DFT results

With PBE+D3(BJ), we obtain for Pt3TiS6Se2 (space group No. 156) a theoretical density of 7.357 g/cm³, a mean nearest-neighbour distance of 2.428 Å, a lattice parameter a of 3.580 Å, a cell length c of 20.00 Å and a mean Ti-site bond distance (CN = 6) of 2.464 Å.